Within r2SCAN, an O atom (bonded to 3 In; to 3 In and 1 Zn without the defect; 3.07 Å from the defect) at an O vacancy holding two H (charge +2; as one H on metal and a hydroxyl; the missing O was bonded to 2 In and 1 Zn; nearest metals Zn at 1.9 Å, In at 2.0 Å, In at 2.3 Å, In at 3.2 Å and In at 3.4 Å) in amorphous In-Zn mixed oxide with a molar In-to-Zn ratio of 1:1 (remark: not checked against measurements; a learned potential made the glass; without the cell's charged background, about 0.2 eV higher per unit of positive charge; with the core hole its sign may differ) is found to have an initial-state chemical shift of the O 1s binding energy from its mean in the defect-free film of -0.10 eV and an initial-state O 1s core-level binding energy shift relative to the same atom in the defect-free structure of -0.22 eV.
a single water molecule incorporated molecularly or as two hydroxyl groups in amorphous indium gallium zinc oxide (In:Ga:Zn = 2:3:1) (at a site beside a void where it rests at charge 0 as two hydroxyls, with O bonded to Zn at 2.03 Å, In at 2.17 Å, In at 2.49 Å, and O bonded to Zn at 2.00 Å, In at 2.18 Å, In at 2.29 Å) was studied in r2SCAN (remark: a learned potential made the glass; not checked against measurements, and a related check on crystals missed; one site in one model), where its energy of two hydroxyls relative to the intact molecule equals -0.61 eV.
polar orthorhombic (Pca21) HfO2 with N on 3.12% of the anion sites and F on 3.12% of the anion sites (stress-free, Hf32O60N2F2 cell) was studied in LDA (remark: not checked against measurements), where its isotropic aggregate bulk modulus, (K_V + K_R)/2 equals 241 GPa and its Hill-averaged shear modulus equals 118 GPa.
Sr on In's site in bixbyite In2O3 in Ia-3 (on the 8a site with 6 O neighbours at a mean 2.18 Å) was studied in DD-RSH-CAM (remark: the host's gap may be too wide; this method missed its lab check), where its ε(3+/2+) − E_v equals 0.31 eV, its E_c − ε(3+/2+) equals 3.37 eV, its acceptor ionization energy (0/1-) equals 1.67 eV and its E_c − ε(0/1-) equals 2.01 eV.
An F atom (in ClF, which has no bond to the surface; bonded to Cl) of reacted ClF3 (split into ClF (with no bond to the surface) and 2 × F (on Si)) on Si(111), with one H on each top Si atom (coverage 0.87 per nm²) was studied in r2SCAN ΔSCF on r2SCAN+rVV10 geometries (remark: not checked against measurements; other products may be lower; less sure, as electrons probably drifted into a level that the hole pulls down; a charge-transfer final state, so the main line may lie higher), where its F 1s binding energy shift relative to the average over inequivalent F atoms bonded to Cl in gas-phase ClF3 equals -3.63 eV and its final-state (screening) part of the F 1s shift (relative to F bonded to Cl in gaseous ClF3, the mean over its unlike such atoms) equals -3.28 eV.
Within transition-state theory on r2SCAN+rVV10, trichloro(propyl)silane adsorbed on amorphous SiO2 with 4.1 OH per nm² (1.45 nm² cell) (remark: not checked against measurements; one patch of a glass that a learned potential made; the slab has a lower form) is found to have an Arrhenius E_des for intact molecular desorption at 250 °C of 0.71 eV, a log10 of the frequency factor for molecular desorption in s⁻¹ at 250 °C of 17.7, a log10 k_des (k_des in s⁻¹) for desorption of the intact molecule at 150 °C of 9.2, a log10 k_des (k_des in s⁻¹) for desorption of the intact molecule at 250 °C of 10.8, a log10 k_des (k_des in s⁻¹) for desorption of the intact molecule at 350 °C of 11.9 and a log10 k_des (k_des in s⁻¹) for desorption of the intact molecule at 450 °C of 12.7.
Within r2SCAN, a C dangling bond (backed by three Si) with added H near the interface of SiO2 on the polar faces of 4H-SiC (0.9 Å into the 4H-SiC from interface 2, the C face, (000-1), of 4H-SiC against SiO2) (remark: one site in one model; a lower structure may be missing; the same calculation in HSE06 missed its lab check) is found to have a binding energy of H relative to a free H atom (positive if bound), charge state 0 before and after binding of 4.41 eV, an E_b(H) (free-atom reference, E_F = E_V of 4H-SiC, positive if bound) of 4.41 eV, a H binding energy relative to the gas-phase atom (positive when bound, E_F midway between the VBM and CBM of 4H-SiC) of 4.41 eV and an energy released on binding a free H atom with the Fermi level at the bottom of the 4H-SiC conduction band of 3.26 eV.
Within transition-state theory on rev-vdW-DF2//r2SCAN+rVV10, the reaction SiH3(nBu) → SiH2(nBu)* + H* (SiH3(nBu) = butylsilane) on clean TiN(100) (1.16 nm² cell, gas at 10 Pa) (remark: this method missed its lab check on sticking probabilities; assumes that the H is carried off) is found to have a lg(r_net / s⁻¹) per site, competing pathways excluded, T = 150 °C of -1.6, a lg(r_net / s⁻¹) per site, competing pathways excluded, T = 250 °C of -1.5, a lg(r_net / s⁻¹) per site, competing pathways excluded, T = 350 °C of -1.4 and a lg(r_net / s⁻¹) per site, competing pathways excluded, T = 450 °C of -1.3.
Within RPBE, a single C adatom on the W(110) surface (remark: not checked against measurements) is found to have a ΔE_ads from the free atom (negative = exothermic) of -7.729 eV.
Within HSE06, Cd substituting for C in 4H-silicon carbide in P63mc, no. 186 (on the 2b site with 4 Si neighbours at a mean 1.88 Å, with the pure elements as reservoirs) (remark: not checked against measurements) is found to have a formation energy E_f of the defect with charge 0 for a Fermi level at the top of the valence band of 10.13 eV, a formation energy E_f of the defect with charge -1 for a Fermi level at the top of the valence band of 12.73 eV and a formation energy E_f of the defect with charge -2 for a Fermi level at the top of the valence band of 15.74 eV.
Within LAK on r2SCAN geometries, a Ga atom (bonded to 4 O; 3.86 Å from the defect) at interstitial H (charge -1; as H on metal; nearest metals Zn at 1.7 Å, In at 1.9 Å, In at 3.0 Å, In at 3.3 Å and Ga at 3.4 Å) in amorphous phase of In-Ga-Zn-O with 3:1:1 cation stoichiometry (remark: such values missed their lab check; a learned potential made the glass; usually not the lowest form at this charge) is found to have a ⁷¹Ga quadrupolar coupling constant C_Q of 20.1 MHz.
An In atom (with a share of the trapped electrons; neighbours O at 2.16, 2.26, 2.29 and 2.44 Å; nearest metal Ga at 2.71 Å; 1.89 Å from the defect) at an O vacancy (charge 0; the missing O was bonded to 1 In and 2 Ga; nearest metals Ga at 1.5 Å, In at 1.9 Å, Ga at 2.4 Å, Ga at 2.7 Å and Ga at 3.5 Å) in amorphous In-Ga mixed oxide with a molar In-to-Ga ratio of 3:1 was studied in HSE06 ΔSCF on r2SCAN geometries (remark: not checked against measurements; a learned potential made the glass), where its ΔBE(In 3d) relative to the In mean in the defect-free film equals -0.33 eV.
Within one-shot HSE06 on r2SCAN+rVV10 orbitals and geometries, a free-standing (111) film of 5 cation layers cut from polar orthorhombic (Pca21) ZrO2 (polar axis c, 1×2 cell, with 1 × (F⁻ added on the positive face and O replaced by F on the negative face) per 92 Å² cell) (remark: not checked against measurements; the k-mesh can miss a band edge) is found to have an electron affinity of the P+ face measured from the bulk E_C of 2.30 eV and a bulk-referenced electron affinity (negative polarization face) of 2.82 eV.
Within LAK on r2SCAN geometries, a Ga atom (bonded to 4 O at 1.81 to 1.87 Å) in low-density non-crystalline InGaZnO4 (mass density 5.53 g/cm³) (defect-free, quenched sample 4) (remark: such values missed their lab check; a learned potential made the glass) is found to have a ⁷¹Ga quadrupolar coupling constant C_Q of 19.2 MHz.
Hf0.5Zr0.5O2 (polar orthorhombic, No. 29) doped with In and Ta on 12.5% and 12.5% of the cation sites respectively (stress-free, one quasi-random Hf12Zr12In4Ta4O64 cell) was studied in LDA, where its mean static k value at fixed strain equals 23.3, its static dielectric tensor component ε_11 at fixed strain, with 1 along the long axis a equals 20.8, its static relative permittivity ε_r along the b axis at constant strain equals 25.6 and its ε_33^S (static, polar axis c) equals 23.6.
the SiBr3CH3 adsorbate on the Si termination of hexagonal MoSi2(10-11) was studied in RPBE//rev-vdW-DF2 (remark: the same calculation in rev-vdW-DF2 missed its lab check), where its adsorption energy ΔE_ads (exothermic negative) equals 0.23 eV and its energy of formation from CH4(g), SiH4(g), HBr(g) and H2(g) equals -1.63 eV.
Within ωB97M-V//ωB97X-D3(BJ), gaseous Ta(NH2)4⁻ (anion of: tetraamidotantalum) (remark: the ion is at best metastable) is found to have a 2S+1 (ground state) of 1.
An O atom (bonded to 2 In and 2 Zn; to 3 In and 2 Zn without the defect; 3.66 Å from the defect) at interstitial H (charge -1; as a hydroxyl; nearest metals Ga at 2.4 Å, Ga at 2.6 Å, Zn at 2.6 Å, In at 2.7 Å and In at 2.8 Å) in amorphous phase of In-Ga-Zn-O with 5:1:3 cation stoichiometry was studied in r2SCAN (remark: not checked against measurements; a learned potential made the glass; it may ionize in a larger cell; metals trap two of the electrons, and in HSE06 such forms are almost never as stable as charge +1; includes a lasting rearrangement of the glass; without the cell's charged background, about 0.2 eV higher per unit of positive charge; with the core hole its sign may differ), where its initial-state chemical shift of the O 1s binding energy from its mean in the defect-free film equals 0.04 eV and its initial-state O 1s core-level binding energy shift relative to the same atom in the defect-free structure equals -0.28 eV.
Within a mean-field microkinetic model on r2SCAN+rVV10//rev-vdW-DF2 (worse than guessing on published processes), thermal ALD of Mo on Mo(110) using MoBr4 and SiH4 (doses: 10 Pa for 2 s then 100 Pa for 10 s, with 5 s purges) (remark: this model missed its lab check; some by-products' volatility is assumed; self-limited growth; the outcome rests on a by-product's vapour pressure, which is very unsure) is found to have a net areal density of Mo atoms added per cycle at 400 °C of 14 atoms/nm².
Within RPBE//rev-vdW-DF2, SiH2OC(CH3)(CHC(CH3)(O))(ads) on Ir(211) (remark: the same calculation in rev-vdW-DF2 missed its lab check; a pose with a barely broken bond is lower; some starts fell apart, so it may be short-lived) is found to have an energy of formation from CH4(g), H2O(g), SiH4(g) and H2(g) of 4.13 eV.
Within RPBE ΔSCF on r2SCAN+rVV10 geometries, a surface Si atom (bonded to 3 Co and 3 Si, and to O of the adsorbate; 0.2 Å below the adsorbate-free surface's top heavy atom) beside intact adsorbed CF3COOH on CoSi2(111) without adsorbates, its outer trilayer consisting of one Co plane between two Si planes (coverage 0.91 per nm²) (remark: its lab check passed, but had no case like this; at best metastable, as a reacted form is lower) is found to have a Si 2p3/2 core-level binding energy (CLBE, Fermi-level reference, aligned to one measured peak) of 99.80 eV and a Si 2p3/2 CLS relative to the substrate component of 0.30 eV.
Within one-shot HSE06 on r2SCAN+rVV10 orbitals and geometries, an isolated TiO2(001) slab of 6 cation layers cleaved from bulk anatase (I41/amd) (2×2 cell, with 3 HCl taken up on each face per 57 Å² cell) (remark: not checked against measurements; these methods wrongly put other TiO2 phases below rutile) is found to have an excess energy over bulk rutile (space group P42/mnm) and isolated HCl at 0 K of -69.9 meV per cation and a ΔE_bulk of the parent crystal vs. rutile (P42/mnm) of -90.5 meV per cation.
Within TASK, a Ge DB (Si3≡Ge•) near the relaxed-Si0.75Ge0.25(001)/SiO2 interface (0.6 Å into the Si0.75Ge0.25 from interface 2) (remark: one site in one model; the same calculation in HSE06 failed its lab check on Si and SiC) is found to have an effective correlation energy U for defect charge q = 0 of 0.96 eV.
Within PBEsol, Al0.75Sc0.25N:Zn (rock salt, 12.5 cation% Zn, 4.17% of N sites vacant for charge compensation) (stress-free, one quasi-random Al30Sc12Zn6N46 cell) (remark: the same calculation in r2SCAN+rVV10 missed its lab check) is found to have an E − E_wz of 44.9 meV per formula unit.